## NiSi₅P₄ [No. 82], gap: HSE06, wavelength: 388, period: 106, width: 32, height: 159
Meep, on r2SCAN with the gap of HSE06 results
388 nm extinction ratio as a wire-grid polarizer: 55.9 dB
wire-grid polarizer transmittance at 388 nm: 59 %